With DFT-PBEsol, we obtain for CoNi2Ga3 (P4/mmm) a mean density of states in a window of roughly ±0.2 eV centred on EF of 0.544 states/eV per atom, a G_VRH of 56.39 GPa, a VRH Young's modulus of 153.5 GPa, a C11 of 225.2 GPa, a C12 of 157.8 GPa and a C13 of 172.9 GPa. Calculations on Sc2RhZn (Fm-3m) with WC yield a mean density of states in a window of roughly ±0.2 eV centred on EF of 0.629 states/eV per atom and an average band velocity magnitude at EF of 5.272 10⁵ m/s. Calculations on a (1 0 0) slab of B19 MoRh (d_slab = 6.6 Å) with DFT-r2SCAN yield a mean density of states in a window of roughly ±0.2 eV centred on EF of 1.070 states/eV per atom. Calculations on the Rh-Pt compound RhPt (#129) with r2SCAN+SOC yield a mean density of states in a window of roughly ±0.2 eV centred on EF of 1.438 states/eV per atom and an average band velocity magnitude at EF of 3.448 10⁵ m/s. Calculations on the Ta-Co-Al compound TaCo4Al5 (#123) with mBEEF yield a mean density of states in a window of roughly ±0.2 eV centred on EF of 0.468 states/eV per atom. Calculations on the (001) surface of Ti2ZnN (Cmcm) (6.2 Å film) with MS-B86bl yield a mean density of states in a window of roughly ±0.2 eV centred on EF of 0.702 states/eV per atom. With SOGGA, we obtain for a (1 0 0) slab of ordered Hf0.5Zr0.5NbSn (#107) (d_slab = 6.0 Å) a mean density of states in a window of roughly ±0.2 eV centred on EF of 1.334 states/eV per atom. With DFT-PBEsol, we obtain for a (11-20) slab of AsC2Hf4Sb (#187) (d_slab = 5.1 Å) a mean density of states in a window of roughly ±0.2 eV centred on EF of 0.444 states/eV per atom. With PBEsol+SOC, we obtain for a (0 0 1) slab of plutonium (#70) (d_slab = 10.5 Å) a mean density of states in a window of roughly ±0.2 eV centred on EF of 2.526 states/eV per atom. Calculations on a (0 0 1) slab of In-Sn-Bi compound InSn3Bi (#11) (d_slab = 8.7 Å) with DFT-HSE06 yield a mean density of states in a window of roughly ±0.2 eV centred on EF of 0.461 states/eV per atom. Calculations on a (110) film of CaZnIn4 (about 13 Å thick (on the ordered crystal's own axes)) with DFT (LDA) yield a mean density of states in a window of roughly ±0.2 eV centred on EF of 0.392 states/eV per atom. With HSE12, we obtain for a thin (101)-oriented layer of Pt-In compound PtIn2 (~11 Å thick, outermost In replaced by Cd) a mean density of states in a window of roughly ±0.2 eV centred on EF of 0.382 states/eV per atom.